Calculated properties

- SiI$_{3}$OCH$_{3}$(a) → SiI$_{2}$OCH$_{3}$(a) + I(a) on Si-terminated NbSi$_{2}$(10$\bar{1}$2) predosed to a coverage of 11.7 O atoms/nm², 1.53 nm² cell: harmonic transition-state theory on optB88-vdW//rev-vdW-DF2 (remark: the same calculation in rev-vdW-DF2 missed its lab check on clean surfaces' barriers; the surface itself rearranges; the layer rearranges into a lower form than its reference; the layer rearranges into a higher form than its reference, and a lower one may exist; the layer has a lower arrangement that the search missed; may include a further rebuilding of the surface) log₁₀(k_−1/s⁻¹), reverse step, per site with θ = 1 for each reacting adsorbate, T = 300 °C -2.3
- reactant complex of the gas-phase reaction MoH2Cp2 + Si(OCH3)(OSiH3)3 → MoH(OSi(OSiH3)3)Cp2 + CH4, singlet; second reactant: a molecular model of a methoxy group; surface modeled: silica: ωB97M-V//ωB97X-D3(BJ) (remark: not checked against measurements) ΔH_298 with respect to the isolated reactants -32.3 kJ/mol
- P substituting for Al at the coincidence interface of Al3Sc(111) with N-terminated WC-type TaN(0001), one solute atom per 0.87 nm², matched at 1:4 surface cells, rotated by 0°, TaN strained by -1.6% and -1.6%: r²SCAN (remark: this method missed its lab check; an idealized interface, with no sites tried inside the TaN; the conductor would break within itself first; the fracture surfaces are metastable) change in ideal work of separation per segregant atom, Rice-Wang thermodynamic model, segregant on the Al$_{3}$Sc fracture surface (negative if embrittling) -1.01 eV, change in interfacial work of separation ΔW$_{sep}$ per area, solute on the Al$_{3}$Sc side after fracture -0.19 J/m2
- H$_{2}$O$_{2}$/HF oxidation of the Si-Si bond in SiH(OSiH$_{3}$)(SiH$_{3}$)-SiH$_{3}$, a cluster model of the native oxide on silicon, in water, 3 further explicit waters, etchant at 1 mol/L, its parts already together, multistep oxidation: LC-ωPBE-D3(BJ)/SMD//B3LYP-D4 (remark: this method missed its lab check) free energy of the pre-reaction complex with respect to the isolated reactants at 25 °C 26.6 kJ/mol, Gibbs free energy change for forming the intermediate adduct from the separated reactants at 25 °C 71.3 kJ/mol, relative free energy ΔG of transition state 2 (2 H transfers accompanying Si–O formation and rupture of Si–Si and O–O) at 25 °C with the separated reactants taken as zero 126.0 kJ/mol, relative free energy of the product complex (PC) at 25 °C, with the sum of the isolated reactants set to zero -496.8 kJ/mol
- amorphous In-Ga-Zn oxide (In:Ga:Zn = 3:2:1), O atom (neighbours Ga at 1.93 Å (which has 4 O), Ga at 2.00 Å (5 O), In at 2.17 Å (5 O), In at 2.46 Å (5 O)), defect-free, quenched sample 8, 1 eV broadening, energy scale calibrated to ZnO's measured peak: LAK with a full core hole on r²SCAN geometries (remark: such values missed their lab check; a learned potential made the glass) O K-edge absorption onset at a cross section of 0.25 Mb 532.61 eV, O K-edge XAS centroid (528–548 eV) 538.18 eV, O K-edge XANES peak energy (peak 1 of 3) 534.4 eV, O K-edge XAS peak position (peak 2 of 3) 537.6 eV, energy of the 3rd of 3 absorption maxima at the oxygen K edge 546.6 eV
- InGaZnO4 (P2/m), Li on Zn's site next to Mg on Zn's site, Ga and Zn ordered in rows, charge +1, spin 1, about Cs symmetry, nucleus: In with 6 O at 2.15 to 2.26 Å, 3.1 Å from the atom with the most spin, mean of 2 alike: HSE06 indium-115 quadrupole coupling constant eQV_zz/h 204 MHz, η$_{Q}$ 0.54, site spin magnetisation (Voronoi-cell integration) -0.003 electrons, s-projected spin magnetization within the atom's PAW sphere -0.001 electrons, p-orbital spin population in the atom's PAW sphere -0.002 electrons
- otherwise clean (110)-oriented InAs surface, reaction Ga(C2H5)2* → GaC2H5* + H* + C2H4(g) (β-hydride elimination; the group's β H atom goes to a surface In atom that is bonded to its site) at two bonded surface atoms (In-H and As-Ga(C2H5)2), 1.57 nm² cell: ωB97M-V//r²SCAN+rVV10 (remark: not checked against measurements) activation energy 1.99 eV, backward barrier from the adsorbed products 0.99 eV
- dimolybdenum nitride (Mo$_{2}$N) (I4$_{1}$/amd, #141), freestanding 1.12-nm-thick (101)-oriented thin film, 18 atomic layers, both faces Mo-terminated and cut 0.94 Å above the next Mo/N layer: PBEsol on rescaled r²SCAN geometries g(E$_{F}$), electronic density of states per atom at the Fermi level 0.695 states/(eV atom)
- a free-standing (111) film of 6 cation layers cut from polar orthorhombic (Pca21) HfO2, polar axis c, with 1 × (OH⁻ added on the positive face and H⁺ added on the negative face), doped with 1 Al for Hf and 1 interstitial H per 45 Å² cell, dopants in the middle layers: r²SCAN+rVV10 (remark: not checked against measurements) mean change on doping in the bond vectors of cation layer 1, counted from the polarization's positive face 0.02 Å, mean change on doping in the bond vectors of cation layer 2, counted from the polarization's positive face 0.03 Å, mean change on doping in the bond vectors of cation layer 3, counted from the polarization's positive face 0.11 Å, mean change on doping in the bond vectors of cation layer 4, counted from the polarization's positive face 0.23 Å, mean change on doping in the bond vectors of cation layer 5, counted from the polarization's positive face 0.06 Å, mean change on doping in the bond vectors of cation layer 6, counted from the polarization's positive face 0.01 Å
- native O atom near the interface of SiO$_{2}$ on Si(110), 1.0 Å into the amorphous SiO2 from interface 2, total charge +1, reaction: H in a bond of the channel → H on the interface's O: r²SCAN + harmonic transition-state theory (remark: one path at one site in one model; only H's modes are counted; no tunnelling; not checked against measurements) k$_{f}$,H/k$_{f}$,D at 125 °C 2.1, k$_{f}$,H/k$_{f}$,D at 400 °C 1.7, factor by which the reverse reaction is faster with hydrogen than with deuterium at 125 °C 4.5, factor by which the reverse reaction is faster with hydrogen than with deuterium at 400 °C 2.6
- Cu(100) (clean surface), S atom (bonded to H and C, and to 2 Cu of the surface) of intact adsorbed EtSH, coverage 0.99 per nm²: r²SCAN ΔSCF on r²SCAN+rVV10 geometries (remark: not checked against measurements) core-level S 2p3/2 binding-energy shift (relative to S bonded to H and C in gaseous EtSH, after adding the adsorbate-free surface's work function) -0.55 eV, initial-state part of the S 2p3/2 shift (relative to S bonded to H and C in gaseous EtSH, after adding the adsorbate-free surface's work function) 2.63 eV, final-state (screening) part of the S 2p3/2 shift (relative to S bonded to H and C in gaseous EtSH, after adding the adsorbate-free surface's work function) -3.18 eV
- titanium monosilicide (TiSi) (Pnma, #62), randomly distributed Si vacancies, 12.0 per 100 lattice sites, or 24% of the Si sites, begun with parallel moments, atoms at rest, averaged over directions, two spin channels in parallel: LDA + Kubo-Greenwood on PBEsol geometries (remark: spin mixing could raise it; may be somewhat high, as the method gives the perfect crystal a resistivity too; the host has few or slow carriers, so it may be off severalfold; the lattice partly rebuilt itself on relaxing; a cell changed shape, which a film might not allow; not fully relaxed; relaxed without spin) residual (zero-temperature) resistivity 178 uOhm cm, concentration-normalised residual resistivity of the defects 15 μΩ cm per % of sites
- hydrogen-covered silicon (111) surface, reaction GaCH3(g) + H* → GaH(CH3)* (insertion in a surface bond) at a surface Si atom, 1.15 nm² cell: RPBE//r²SCAN+rVV10 (remark: not checked against measurements) activation energy with respect to the adsorbed reactant 0.50 eV, transition state energy with respect to the isolated reactants 0.76 eV, activation energy for the back reaction 1.42 eV, effective energy barrier (largest climb from any state to any later state on the path) 0.76 eV
- Ir(111) (clean), band of the Ir-C stretch of CH2 bonded to C and Ir (mixed with the skeletal bend at CH bonded to two C, Ir and Pt; skeletal bend at C bonded to three C and Pt; one mode per cell) at the reacting site after the step Pt(MeCp)Me3 → C9H15Pt* + H* (Pt(MeCp)Me3 dissociates at a C-H bond of the ring's methyl), 1.0 nm² cell: r²SCAN+rVV10 (remark: such values missed their lab check in r2SCAN+rVV10; the product may have lower forms) wave number (harmonic) 480 cm⁻¹, harmonic frequency of the deuterated isotopologue (D replacing H) 461 cm⁻¹
- GaN (P63mc), recoiling N atom, wurtzite structure, bonded to 4 Ga, 192-atom cell at 0 K, kicked along [-0.37 1 -0.63 0.32], 20° from pointing at a bonded neighbour, on a line that passes 0.7 Å from the Ga atom 1.8 Å ahead: r²SCAN molecular dynamics maximum PKA displacement at a recoil energy of 11.9 eV 1.32 Å, maximum PKA displacement at a recoil energy of 14.3 eV 1.27 Å, maximum PKA displacement at a recoil energy of 17.2 eV 1.71 Å, maximum PKA displacement at a recoil energy of 20.6 eV 2.47 Å, maximum PKA displacement at a recoil energy of 24.8 eV 3.01 Å, maximum PKA displacement at a recoil energy of 27.1 eV 3.26 Å
- substitutional tungsten (W_Zn) with additional hydrogen near the a-HfO$_{2}$/a-InGaZn$_{4}$O$_{7}$ heterointerface, 0.3 Å into the amorphous HfO2 from interface 1: r²SCAN (remark: one site in one model; one charge is only metastable; the passivant doesn't stay bonded at the defect; includes a wider rearrangement of the stack; the same calculation in HSE06 missed its lab check) (+4/+3) charge transition level above the VBM of amorphous InGaZn$_{4}$O$_{7}$ 2.57 eV
- bixbyite indium sesquioxide (Ia$\bar{3}$, #206), point defect $\mathrm{Au_{In}}$, on the In site with 6 O neighbours at a mean 2.18 Å, net spin 0 μB at charge +2 and 1 μB at charge +1: DD-r²SCAN + one-dimensional multiphonon theory with HSE06 coupling (remark: one charge is never the lowest (negative U); the carrier changes its orbital on the way; the host also self-traps holes; other routes probably dominate; the repulsion is overstated; such values missed their lab check badly, and real capture can be far faster) direct multiphonon-emission cross section for valence-band hole capture at 300 K, q = +1 5.8e-22 cm²
- hydroxylated beta-Ga$_{2}$O$_{3}$ (010) surface with 5.8 terminal and 5.8 bridging OH groups per square nanometre, reaction O-H* + Ga(acac)3 → O-Ga(acac)2* + Hacac (first ligand exchange), 1.37 nm² cell: rev-vdW-DF2//r²SCAN+rVV10 (remark: not checked against measurements) E$_{rxn}$ (separated products vs. separated reactants) 0.01 eV, energy of reaction from isolated reactants to isolated products, at the best site identified -0.75 eV, reaction energy from separated reactants to adsorbed products, before desorption -0.84 eV, E$_{des}$ (product) 0.85 eV
- a-InGaO (In:Ga = 2:1), Ga atom (neighbours O at 1.84, 1.88 and 1.92 Å; H at 1.53 Å; nearest metal In at 3.15 Å; 1.53 Å from the defect) at an O vacancy holding two H (charge 0; as two H on metals; the missing O was bonded to 1 In and 2 Ga; nearest metals Ga at 2.0 Å, Ga at 2.1 Å, In at 2.4 Å, In at 2.9 Å and Ga at 3.6 Å): LAK ΔSCF on r²SCAN geometries (remark: not checked against measurements; a learned potential made the glass) Ga 2p chemical shift in binding energy, referenced to the average of all Ga sites in the defect-free film -0.06 eV
- V_Ga near the SiO$_{2}$/(1$\bar{1}$00)-oriented GaN interface, 4.3 Å into the GaN from interface 2, at a site bonded to 4 N: HISS (remark: one site in one model; the same calculation in HSE06 missed its lab check) U_eff = E(q+1) + E(q−1) − 2E(q) at q = -1 0.55 eV, U_eff = E(q+1) + E(q−1) − 2E(q) at q = -2 0.55 eV
- a-InZnO (In:Zn = 2:1), Zn atom (bonded to 4 O; 3.91 Å from the defect) at an O vacancy holding one H (charge +1; as H on metal; the missing O was bonded to 3 In; nearest metals In at 2.0 Å, In at 2.3 Å, In at 3.4 Å, In at 3.6 Å and In at 3.8 Å): HSE06 on r²SCAN geometries (remark: such values missed their lab check; a learned potential made the glass) C_Q (e²qQ/h) of ⁶⁷Zn 23.5 MHz
- adjacent substitutional hafnium (on the tungsten site) and oxygen (on the selenium site) in free-standing monolayer 2H-WSe$_{2}$: rev-vdW-DF2 (remark: not checked against measurements) formation energy when neutral (from hcp Hf, O2 gas, bcc W and solid Se) -3.07 eV
- gaseous SiMeCl3, name: trichloro(methyl)silane: binary-encounter-Bethe (BEB) theory on G0W0 levels//ωB97X-D3(BJ) (remark: not checked against measurements) Maxwell-averaged electron ionisation rate coefficient ⟨σv⟩ at T$_{e}$ = 2 eV 2.2e-16 m³/s, Maxwell-averaged electron ionisation rate coefficient ⟨σv⟩ at T$_{e}$ = 3 eV 2.4e-15 m³/s, Maxwell-averaged electron ionisation rate coefficient ⟨σv⟩ at T$_{e}$ = 5 eV 1.9e-14 m³/s, Maxwell-averaged electron ionisation rate coefficient ⟨σv⟩ at T$_{e}$ = 10 eV 1.1e-13 m³/s
- interstitial O in the coincidence interface between N-terminated WC-type TaN(0001) and Si-terminated CoSi$_{2}$(111), one solute atom per 0.86 nm², matched at 7:12 surface cells, rotated by 10.9°, TaN strained by -2.2% and -2.2%: PBEsol (remark: not checked against measurements; an idealized interface, with no sites tried inside the TaN; a lower structure may exist; the clean interface may be only metastable) lowest segregation energy relative to an interstitial site in bulk CoSi$_{2}$ (negative = favored) -1.78 eV